| Compound | Method | Remark | Result |
|---|---|---|---|
| Fm-3m GeTe(111) on P-3m1 CaZn2P2(0001) | r2SCAN+rVV10 with HSE06 band edges | - | valence band discontinuity ΔE_v (positive if higher in GeTe) 0.11 eV; conduction band discontinuity ΔE_c (positive if higher in GeTe) -1.10 eV |
| Pnma NiSi(011) on Fm-3m Na2S(111) | r2SCAN+rVV10 | this method failed a lab check: work of separation | W_sep 0.72 J/m2 |
| CuSbS2 (001) on top of Pb2ZrTiO6 (110) [perovskite (100)] | r2SCAN+rVV10 with HSE06 band edges | - | valence band discontinuity ΔE_v (positive if higher in CuSbS2) 1.51 eV |
| RhPb2/AlGaN2 (10-10) stack | r2SCAN with HSE06 band edges | this method failed its lab check | Φ_Bn 2.22 eV; Φ_Bp 1.96 eV |
| Ta/BP (001) stack | DFT-r2SCAN | - | interface energy E_int 0.23 J/m2 |
| PbZrO3 (001) covered by ZrSi2 (010) | r2SCAN+rVV10 with HSE06 band edges | this method failed a lab check: a barrier's change between two metals on one substrate | Φ_Bn 0.43 eV; Φ_Bp 3.10 eV |
| Immm Nb3B4(101) on R-3 MgTiO3(10-14) | r2SCAN+rVV10 | - | minimum atom–atom distance between film and substrate 2.06 Å; interface dipole potential step ΔV 0.24 eV |
| P4/mmm MnAl(001) on F-43m InP(100) | r2SCAN+rVV10 with HSE06 band edges | this method failed a lab check: a barrier's change between two metals on one substrate | Φ_Bn 0.35 eV; Φ_Bp 1.03 eV |